Computed values

IrNiMnScY [#47] | r2SCAN | density: 7.90 g/cm³ | energy above competing phases: 91 meV/atom | cohesive energy: 5.17 eV/atom | states at Fermi level: 0.72 per eV per atom